Simulation summary

crystal, space group, system, theory, remark, a_iso(²⁷Al) [MHz], axial part b of the aluminum-27 hyperfine interaction (A∥ = A_iso + 2b) [MHz]
wurtzite AlN, P63mc, "C on N's site next to Li on Al's site, charge 0, spin 1/2, about Cs symmetry, nucleus: Al with 4 N at 1.86 to 2.04 Å, 3.21 Å from the atom with the most spin, mean of 2 alike", DFT-HSE06, this charge is never the stable one; the isotropic part lacks core polarization, 28.9, 3.30
corundum (Al2O3), -, "Si_Al-O_i pair, charge 0, spin 1/2, about C1 symmetry, nucleus: Al with 6 O at 1.83 to 2.03 Å, 1.85 Å from the atom with the most spin", DD-PBE0 on HSE06 geometries, this charge is never the stable one; the isotropic part lacks core polarization, -13.8, 0.76